First-principles data

A S-for-As substitution next to H at an interstitial site (S_As–H_i) in zinc-blende gallium arsenide (net charge 0 e) was studied in r2SCAN meta-GGA (remark: such values missed their lab check; one k-point can split like atoms by about 0.3 eV), where its initial-state chemical shift of the As 3d binding energy with respect to the defect-free host, averaged over 3 atoms located 2.6 Å from the center of the defect equals -0.14 eV, its initial-state chemical shift of the As 3d binding energy with respect to the defect-free host, averaged over 3 atoms located 4.7 Å from the center of the defect equals -0.08 eV and its ΔEB(As 3d) w.r.t. perfect bulk (initial-state approx., 1 atom, 6.2 Å from defect center) equals 0.06 eV. A Si-for-As substitution next to H at an interstitial site (Si_As–H_i) in cubic boron arsenide [F-43m, no. 216] (net charge 0 e) was studied in r2SCAN meta-GGA (remark: such values missed their lab check; one k-point can split like atoms by about 0.3 eV), where its initial-state chemical shift of the As 3d binding energy with respect to the defect-free host, averaged over 2 atoms located 3.1 Å from the center of the defect equals 0.04 eV, its arsenic 3d initial-state chemical shift in binding energy, referenced to the perfect lattice and averaged over the 2 atoms in the lower-valued of 2 distinct sets lying 3.2 Å from the centre of the defect equals -0.02 eV, its initial-state ΔEB(As 3d) w.r.t. perfect crystal (one atom at r = 3.2 Å from defect center, higher-valued of 2 site types at this r) equals 0.12 eV, its ΔEB(As 3d) w.r.t. perfect bulk (initial-state approx., 1 atom, 3.7 Å from defect center) equals -0.03 eV and its initial-state chemical shift of the As 3d binding energy with respect to the defect-free host, averaged over 2 atoms located 3.8 Å from the center of the defect equals 0.02 eV.